| crystal | system | functional | remark | calculated mean energy of the lowest minority-spin Ga p level in the gap (above the valence band edge) [eV] | calculated bottom of the lowest minority-spin Ga p level in the gap (above the valence band edge) [eV] | calculated top of the lowest minority-spin Ga p level in the gap (above the valence band edge) [eV] | filling of the lowest minority-spin Ga p level in the gap [%] | share on Ga of the lowest minority-spin Ga p level in the gap [%] |
|---|---|---|---|---|---|---|---|---|
| 3C-SiC (F-43m) with Ga on 3.7% of the C sites (1.8×10²¹ cm⁻³) | periodic array of neutral dopants, at the undoped r2SCAN lattice, no spin-orbit coupling | HSE06 on r2SCAN geometries | not checked against measurements; the valence band edge is ill-defined | 0.43 | 0.39 | 0.47 | 100 | 36 |
| Ga-substituted 4H-SiC (P63mc, dopant concentration 7.6×10²⁰ cm⁻³, 1.56% of C positions) | neutral impurity under periodic boundary conditions, hexagonal-layer site surrounded by 4 Si, site-symmetry group 3m, cell held at the undoped r2SCAN lattice, without spin-orbit coupling | HSE06 on r2SCAN geometries | not checked against measurements; another form is close in energy, and other methods may prefer it | 0.90 | 0.87 | 0.91 | 100 | 30 |